Relaxed structures from a DFT study of a Ge dangling bond (backed by three Ge) near the interface of GeO2 on Ge(111)

They can include metastable forms and reference structures, such as a clean host or a free molecule. Learned potentials proposed many of the starting structures, and made any amorphous part.

A periodic cell (Ge238H7O128, charge -1), relaxed in HSE06:
373
Lattice="10.0349 10.4286 0 -14.0489 10.4286 0 0.332 0.7601 27.855" pbc="T T T"
Ge 4.099 7.244 0.33
Ge -9.856 10.646 0.815
Ge 2.232 10.6 0.838
Ge 4.176 14.099 0.837
Ge -7.869 14.166 0.838
Ge -7.943 7.213 0.889
Ge -0.139 0.292 1.012
Ge 2.093 3.67 0.965
Ge 0.03 7.117 1.005
Ge -2.124 10.708 1.006
Ge 0.092 14.037 0.965
Ge -2.033 17.576 1
Ge -1.948 3.74 1.153
Ge -3.865 7.262 1.232
Ge 6.085 10.628 1.195
Ge -5.919 10.666 1.192
Ge -3.956 14.172 1.152
Ge -5.929 17.669 1.227
Ge 0.041 9.536 1.482
Ge -12.018 9.557 1.492
Ge -5.941 6.022 1.631
Ge 2.218 6.093 1.559
Ge 2.154 12.929 1.648
Ge -9.891 12.972 1.634
Ge 0.081 16.441 1.613
Ge -8.082 16.538 1.574
Ge 0.086 2.578 1.834
Ge 4.099 9.306 1.755
Ge -7.957 9.469 1.806
Ge -1.936 12.993 1.839
Ge -5.968 13.01 1.864
Ge 6.092 12.977 1.865
Ge -1.916 6.028 1.995
Ge -3.962 16.461 1.992
Ge -3.958 9.526 2.064
Ge 8.071 9.513 2.054
Ge -5.94 6.011 4.129
Ge 2.086 6.021 4.059
Ge -11.972 9.531 4.06
Ge 0.081 9.521 4.052
Ge -9.923 12.972 4.125
Ge 2.123 12.961 4.136
Ge -7.957 16.449 4.08
Ge 0.074 16.447 4.106
Ge -7.945 9.503 4.248
Ge 4.098 9.493 4.202
Ge 0.088 2.562 4.269
Ge -5.952 13.014 4.298
Ge -1.913 12.983 4.274
Ge 6.087 13.005 4.298
Ge -1.919 6.014 4.401
Ge 8.101 9.505 4.442
Ge -3.933 16.445 4.398
Ge -3.93 9.509 4.451
Ge 4.088 4.878 4.934
Ge 2.082 15.29 4.947
Ge -9.984 8.342 4.966
Ge 2.072 8.332 4.955
Ge -11.932 11.821 4.992
Ge -7.954 11.829 5.048
Ge 0.112 11.808 4.994
Ge 4.093 11.806 5.043
Ge -3.976 4.891 5.104
Ge 0.141 4.879 5.064
Ge -5.965 8.3 5.071
Ge 6.065 8.294 5.062
Ge -1.87 8.366 5.099
Ge -3.935 11.864 5.105
Ge 8.109 11.859 5.101
Ge -6.001 15.334 5.092
Ge -1.882 15.299 5.071
Ge -3.888 18.796 5.097
Ge 4.082 4.863 7.402
Ge 2.072 8.335 7.442
Ge 2.076 15.29 7.415
Ge -3.975 4.89 7.549
Ge 0.119 4.861 7.505
Ge -9.971 8.337 7.453
Ge -5.963 8.314 7.519
Ge 6.076 8.313 7.509
Ge -11.942 11.82 7.471
Ge -7.944 11.835 7.494
Ge 0.102 11.815 7.473
Ge 4.098 11.83 7.49
Ge -3.933 11.857 7.533
Ge 8.106 11.856 7.529
Ge -5.984 15.321 7.54
Ge -1.888 15.289 7.511
Ge -1.902 8.353 7.557
Ge -3.913 18.783 7.555
Ge 0.083 0.262 8.313
Ge 2.126 3.709 8.324
Ge -1.928 3.758 8.297
Ge -7.977 7.153 8.3
Ge 0.103 7.167 8.328
Ge 4.065 7.152 8.295
Ge 6.107 10.649 8.282
Ge -9.937 10.662 8.28
Ge -5.935 10.653 8.284
Ge -1.923 10.689 8.315
Ge 2.107 10.657 8.279
Ge 0.118 14.133 8.327
Ge 4.044 14.147 8.323
Ge -8 14.154 8.32
Ge -3.939 14.189 8.296
Ge -1.909 17.596 8.329
Ge -3.944 7.205 8.373
Ge -5.956 17.634 8.37
Ge -1.941 3.768 10.732
Ge -9.911 10.665 10.728
Ge -5.921 10.655 10.728
Ge 2.131 10.664 10.727
Ge 6.12 10.655 10.726
Ge -3.948 14.197 10.731
Ge 2.135 3.72 10.8
Ge -7.966 7.138 10.767
Ge 4.076 7.138 10.762
Ge -3.968 7.199 10.85
Ge 0.097 7.153 10.772
Ge -1.929 10.701 10.763
Ge 10.112 10.701 10.76
Ge -8.018 14.147 10.778
Ge 0.128 14.148 10.803
Ge 4.024 14.145 10.781
Ge -5.977 17.628 10.847
Ge -1.911 17.582 10.772
Ge -11.936 9.508 11.425
Ge 0.107 9.507 11.428
Ge -5.97 13.003 11.438
Ge 6.073 13.001 11.439
Ge 0.076 2.623 11.52
Ge -7.913 9.463 11.514
Ge 4.129 9.463 11.511
Ge -1.932 13.052 11.52
Ge -1.933 6.063 11.629
Ge -3.923 9.538 11.641
Ge 8.118 9.538 11.639
Ge -3.941 16.492 11.627
Ge -5.988 6.006 11.697
Ge 2.09 6.03 11.7
Ge -9.959 12.929 11.711
Ge 2.083 12.927 11.713
Ge -7.996 16.436 11.695
Ge 0.082 16.458 11.701
Ge -11.94 9.483 13.818
Ge 0.104 9.482 13.821
Ge -5.974 13.03 13.841
Ge 6.067 13.03 13.841
Ge -7.867 9.439 13.948
Ge 4.174 9.44 13.945
Ge 0.072 2.657 13.951
Ge -1.935 13.086 13.951
Ge -1.978 6.047 14.09
Ge -3.913 9.551 14.125
Ge 8.127 9.551 14.124
Ge -3.985 16.475 14.087
Ge -6.023 5.941 14.205
Ge 2.035 6.071 14.204
Ge -9.975 12.856 14.235
Ge 2.066 12.857 14.237
Ge -8.03 16.37 14.203
Ge 0.027 16.5 14.205
Ge -12.127 11.718 14.733
Ge -7.815 11.72 14.748
Ge -0.085 11.719 14.734
Ge 4.226 11.721 14.749
Ge -3.969 11.963 14.664
Ge 8.072 11.963 14.663
Ge -3.951 4.823 14.815
Ge -1.842 8.402 14.769
Ge -9.936 8.491 14.784
Ge 2.108 8.49 14.787
Ge -5.958 15.252 14.813
Ge -3.85 18.83 14.766
Ge -5.879 8.297 14.891
Ge 6.16 8.299 14.888
Ge 3.949 4.739 15.034
Ge 0.001 4.917 14.95
Ge 1.941 15.168 15.036
Ge -2.008 15.345 14.95
H -3.801 4.658 16.322
O -7.198 11.203 16.347
O 4.844 11.206 16.348
O -4.111 12.558 16.343
O 7.927 12.558 16.341
H -5.805 15.087 16.32
O -12.775 11.485 16.389
O -0.733 11.487 16.39
O -1.42 8.591 16.508
O -9.951 9.046 16.502
O 2.1 9.047 16.503
O -3.425 19.017 16.505
O -5.6 8.287 16.669
O 6.428 8.295 16.666
O 3.742 4.33 16.76
O 1.731 14.762 16.762
O -8.043 7.2 17.308
O 3.991 7.188 17.321
Ge -1.288 10.118 17.331
Ge -3.298 20.544 17.329
Ge 0.217 5.288 17.392
Ge -1.789 15.716 17.392
O -0.693 17.07 17.444
O 1.294 6.657 17.451
O -5.77 5.622 17.712
O -7.771 16.058 17.703
Ge -6.392 7.25 17.825
Ge 5.646 7.253 17.824
Ge -9.589 7.883 17.758
Ge 2.449 7.884 17.763
O -2.908 10.459 17.902
O 9.129 10.455 17.893
Ge -3.869 11.912 17.926
Ge 8.171 11.91 17.923
Ge -7.055 11.71 17.99
Ge 4.985 11.707 17.994
O -7.713 13.321 18.024
O 4.32 13.315 18.035
Ge 2.919 3.867 18.206
O 1.191 4.031 18.156
Ge 0.908 14.3 18.208
O -0.82 14.455 18.157
O -1.159 5.828 18.324
O -3.151 16.271 18.335
O -10.834 12.605 18.507
O 1.209 12.611 18.512
O -12.172 9.999 18.624
O -0.123 10.001 18.622
O -5.438 11.619 18.619
O 6.604 11.621 18.62
O -0.999 2.704 18.809
O -3.011 13.136 18.816
Ge -7.23 14.801 18.781
Ge 4.804 14.794 18.792
O -3.504 4.418 18.913
O -7.966 10.571 18.904
O 4.08 10.559 18.903
O -5.501 14.855 18.898
O -3.457 7.225 19.305
O -5.455 17.66 19.308
Ge -2.5 5.761 19.407
O -9.572 8.398 19.412
O 2.465 8.4 19.417
Ge -4.501 16.195 19.407
O 3.537 4.841 19.528
O -6.209 7.796 19.462
O 5.838 7.799 19.46
Ge -11.585 11.39 19.515
Ge 0.46 11.392 19.516
O 1.523 15.279 19.529
Ge -8.946 9.865 20.13
Ge 3.097 9.864 20.135
Ge -4.683 7.949 20.316
Ge 7.363 7.956 20.316
Ge -0.269 2.547 20.387
O -4.386 9.651 20.398
O 7.659 9.658 20.4
Ge -2.276 12.971 20.391
O -7.872 14.808 20.401
O 4.157 14.801 20.411
O 1.124 1.52 20.455
O -0.884 11.943 20.455
O -10.302 10.864 20.561
O 1.744 10.869 20.562
Ge -9.523 15.023 20.932
Ge 2.505 15.024 20.937
O 0.272 4.06 21.025
O -1.732 14.481 21.034
O -2.076 5.589 21.073
O -4.083 16.01 21.073
O -3.584 12.318 21.341
O 8.455 12.327 21.335
O -8.014 9.59 21.558
O 4.027 9.591 21.563
O 0.446 6.741 21.717
Ge -4.15 10.727 21.738
Ge 7.892 10.735 21.739
O -1.555 17.162 21.714
O -4.813 7.117 21.85
O -6.816 17.552 21.849
Ge -0.573 5.311 21.916
O 4.552 6.017 21.923
O -10.062 13.67 21.887
O 1.946 13.675 21.886
Ge -2.58 15.735 21.917
O 2.541 16.441 21.936
O 0.232 9.523 22.606
O -2.837 9.975 22.607
O 9.208 9.992 22.609
O -5.634 10.866 22.625
O 6.409 10.875 22.627
O -1.782 19.94 22.596
Ge -6.152 6.638 22.863
Ge 5.891 6.64 22.857
Ge 0.812 7.908 22.943
Ge -1.192 18.331 22.936
Ge -8.146 9.025 23.201
Ge 3.892 9.025 23.207
H -0.849 4.935 23.349
O -9.533 7.973 23.289
O 2.506 7.972 23.29
O -11.957 12.244 23.375
O 0.065 12.251 23.4
H -2.858 15.366 23.352
H -5.46 11.113 23.543
H 6.583 11.114 23.546
Ge -10.656 13.395 23.495
Ge 1.371 13.398 23.502
O -6.779 8.05 23.658
O 5.263 8.049 23.654
Ge -12.001 10.604 23.949
Ge 0.037 10.605 23.965
O -7.674 15.837 24.03
O -5.669 5.42 24.051
O 2.756 4.429 24.198
O 0.752 14.869 24.206
Ge -2.885 9.789 24.318
Ge -4.885 20.229 24.32
O -0.112 7.46 24.357
O -8.075 10.315 24.377
O 3.959 10.318 24.38
O -2.108 17.879 24.353
O -3.291 8.131 24.569
O -9.41 12.803 24.577
O 2.628 12.805 24.567
O -5.262 18.564 24.565
O -1.353 10.282 24.934
O -3.353 20.732 24.928
O -4.073 10.879 24.978
O 7.966 10.876 24.984
O -10.749 10.319 25.128
O 1.287 10.329 25.147
Ge -9.261 11.203 25.293
Ge 2.779 11.211 25.3
O -2.088 3.098 25.773
Ge 2.913 5.056 25.815
Ge -5.874 5.472 25.799
Ge 0.407 6.76 25.849
O -4.078 13.528 25.768
Ge 0.907 15.489 25.825
Ge -7.873 15.896 25.78
O -0.167 5.115 25.91
O -2.842 5.765 25.906
O 2.134 6.608 25.917
O -2.159 15.55 25.93
O -4.835 16.191 25.891
O 0.135 17.045 25.942
Ge -1.591 17.195 25.851
Ge -3.563 7.329 26.072
Ge -5.556 17.757 26.061
O 4.517 5.518 26.246
O -5.263 7.026 26.314
O 2.506 15.947 26.279
O -7.259 17.456 26.27
Ge -3.934 11.903 26.384
Ge 8.093 11.902 26.392
Ge -1.711 4.602 26.589
Ge -3.712 15.033 26.588
O -7.227 14.71 26.902
O 4.813 14.7 26.902
O -8.906 11.339 26.974
O 3.133 11.388 26.976
O 2.357 3.984 27.063
O -0.146 7.761 27.137
O 0.343 14.405 27.06
O -2.146 18.217 27.123
O -0.4 1.309 27.193
H -7.627 8.121 27.226
O -2.398 11.734 27.191
O -5.348 11.434 27.28
O 6.681 11.434 27.283
O -3.117 8.376 27.369
O -5.118 18.787 27.374
